compound; symmetry; case; functional; remark; result
Mg2IrInO6; R3, no. 146; Fe(Ir), 1 in 4; r2SCAN+rVV10; "not the ground state; doubtful: the cells may differ in a second way, such as a distortion that only some of them made, so their differences needn't come from the stated change"; calculated gap between the highest occupied and lowest unoccupied levels 0.039 eV
Be3SeS2; C2/m, no. 12; -; SOGGA11; doubtful: it includes the strain energy of another functional's geometry; ΔE_mix vs. P-3m1 BeSe and P-3m1 BeS -1.064 meV atom⁻¹